| crystal | space group | functional | average DOS within approximately ±0.2 eV of the Fermi level [states/eV per atom] | G_H [GPa] | polycrystalline Young's modulus (Hill) [GPa] | C11 [GPa] | C12 [GPa] | C13 [GPa] |
|---|---|---|---|---|---|---|---|---|
| Sc₄Ir₂Cu | R3̄m | PBEsol | 0.663 | 43.48 | 116.7 | 177.8 | 99.54 | 94.54 |